Calculated properties

When WMoIrCo in Pmmm is calculated with DFT (PBEsol), the volume per atom is 14 Å³/atom.
We ran DFT-LDA on WMoCuPt in Pmmm, No. 47 (remark: without LO-TO splitting) and found that its highest optical phonon frequency at Γ is 226 cm-1.
We ran TPSS on PtAlPb in F-43m, No. 216 and found that its formation enthalpy is -0.3 eV atom⁻¹.
When ZnCd4SSe4 in Imm2 (+4.5% shear strain between [100] and [010]) is calculated with HSE06 hybrid DFT, the mean NN distance is 2.579 Å, the minimum first-shell distance around Cd is 2.563 Å and the longest Cd–neighbour distance in the first coordination sphere is 2.648 Å.
We ran PET-OMAD-S (machine-learned potential) on Sc3InAl2N6 in P-3m1, No. 164 and found that its single-crystal elastic constant C44 is 109.0 GPa, its ν_VRH is 0.254, its speed of sound (longitudinal, polycrystalline) is 8.676 km s⁻¹, its polycrystalline transverse sound velocity is 4.985 km s⁻¹ and its ΘD (elastic) is 754.3 K.
We ran TM on ordered ZrTa0.5Nb2.5S6 in P1, No. 1 and found that its formation enthalpy is -1.2 eV atom⁻¹.
We ran DFT-LDA on Fe2C in I4/mcm, No. 140 and found that its D(E) averaged from about 0.2 eV below to about 0.2 eV above EF is 1.024 states/eV per atom, its spin polarisation in the vicinity of the Fermi level is -28.35 % and its largest local spin magnetic moment μ_spin is 1.638 μB.
When CdPbBi2 in I-42d, No. 122 is calculated with r2SCAN meta-GGA (remark: without LO-TO splitting), the highest optical phonon frequency at Γ is 129 cm-1.